First-principles data

| crystal | space group | case | functional | remark | result |
|---|---|---|---|---|---|
| Ta3Nb5 | P4/mmm | (110) surface, 4.6 Å film | PBEsol | - | density of states within about 0.2 eV of the Fermi level 1.075 states/eV per atom |
| tetragonal Zn₅Ag₄Hf | P4/mmm | (110) face, film 6.5 angstroms in thickness | r2SCAN | - | surface energy 1.18 J/m² |
| tetragonal ZnScY₂ | P4mm | (110) face, film 9.7 angstroms in thickness | PET-OMAD-S (machine-learned potential) | - | surface energy 0.94 J/m² |
| monoclinic CaP₂O₄H₄ | C2/c | F_O defect (2-fold site), substitution level 1/16 | LDA | - | calculated widest gap near the Fermi level 2.811 eV; calculated gap between filled and empty levels 0.955 eV |
| tetragonal CrV₈ | I4/mmm | (100) face, film 17.7 angstroms in thickness | PBEsol | - | density of states within about 0.2 eV of the Fermi level 1.331 states/eV per atom |
| tetragonal Pt₂BaP | I4₁/amd | Se_P defect, substitution level 1/8 | r²SCAN+D3(BJ)-ATM | - | substitution energy 0.12 eV |
| Hf6NO | R-3 | - | HSE06 | doubtful: it includes the strain energy of another functional's geometry | energy of formation -1.20 eV per atom |
| rhombohedral ordered MoSe₁.₇₅S₀.₂₅ | R3m | As_Se defect (site 3 of 3), substitution level 1/14 | r²SCAN+D3(BJ) | - | lattice constant a 6.604 Å; lattice constant c 18.92 Å; mean distance from the doped site to its 3 nearest neighbours 2.518 Å; change in volume per atom -1.611 % |
| orthorhombic MgRb₂ClBr₃ | Immm | (100) face, film 12.5 angstroms in thickness | r²SCAN+D3(BJ) | - | electron affinity 1.58 eV |
| HfTeSe₄ | - | Cl_Se defect (next to 2 Hf and 1 Te) in a sheet, substitution level 1/24 | optPBE-vdW | doubtful: it includes the strain energy of another functional's geometry | substitution energy -0.51 eV |
| trigonal Zn₂Ba₂O₂SeTe | P3m1 | - | PBEsol | - | bulk modulus 52 GPa |
| monoclinic ZnCu₅Au₄ | C2/m | (010) face, film 3.9 angstroms in thickness | r2SCAN | - | work function 4.91 eV |
| orthorhombic Ir₈Nb₂PbMg₅ | Cmmm | middle dopant pair | LDA | doubtful: the average over energy may be far from the value at the Fermi level itself, and can even change the other way | density of states within about 0.4 eV of the Fermi level 0.417 states/eV per atom |
| monoclinic ordered Sc₀.₇₅Al₀.₂₅N | P2/m | V_N× defect (site 5 of 6), vs. pure elements, 32 atoms/cell | LDA | doubtful: it includes the strain energy of another functional's geometry | defect formation energy 4.59 eV |
| monoclinic Mo₃Ge₄Si₂ | C2/m | V_Mo× defect (next to 5 Ge and 5 Si), 27-site supercell | HSE06 | - | density of states within about 0.4 eV of the Fermi level 0.102 states/eV per atom |
| TaW2Mo | F-43m | (110) surface, 4.5 Å film | PBEsol | doubtful | density of states within about 0.2 eV of the Fermi level 0.867 states/eV per atom |
| cubic double perovskite MoYBa₂O₆ | - | (110) face, film 5.9 angstroms in thickness | PBEsol | - | work function 3.07 eV |
| orthorhombic SnSrO₃ | Imma | - | LDA | - | onset of strong absorption (10 per μm) 3.196 eV; reflectance at 589 nm 15.63 %; refractive index at 589 nm 2.308; extinction coefficient at 589 nm 0.006; refractive index at 193 nm 2.471; extinction coefficient at 193 nm 0.753 |
| monoclinic BaAs₂P | C2/m | S_P defect, substitution level 1/8 | mTASK | - | calculated widest gap near the Fermi level 0.649 eV; calculated gap between filled and empty levels 0.000 eV |
| hexagonal Ag₂Au₃Sr | P6/mmm | - | BEEF-vdW | - | density of states within about 0.4 eV of the Fermi level 0.392 states/eV per atom |
| monoclinic ordered Ga₀.₈Al₀.₂Sb | Cm | V_Ga× defect (site 2 of 4), 30-site supercell | r²SCAN+rVV10 | - | net spin moment of the cell 1 μB; largest spin moment on one atom 0.120 μB |
| rhombohedral NdNaSe₂ | R3̄m | (112̄0) face, film 4.2 angstroms in thickness | PBEsol | - | surface energy 0.62 J/m² |
| monoclinic Nb₈B₃C | C2/m | - | r2SCAN | - | energy of formation -0.39 eV per atom |
| rhombohedral NbScMg₂O₆ | R3 | P_O defect (site 1 of 2), substitution level 1/24 | r2SCAN | - | substitution energy 8.13 eV |